First-principles data

compound & case & method & remark & defect–domain-wall binding energy (positive = attractive) [eV] & magnitude of the defect energy difference between the two domains [eV] \\
\hline
gallium impurity occupying the titanium site at a head-to-tail 90° domain wall parallel to (101) in the tetragonal phase of PbTiO$_3$ & charge -1, defect at (0.5, 0.5, 0.5) of the non-polar parent's cell, one defect per 89 Å² of wall & LDA on r2SCAN+rVV10 geometries & not checked against measurements; the periodic cell distorts the wall's potential step; uncorrected for its images' field, which can attract the wall & 0.089 & 0.003 \\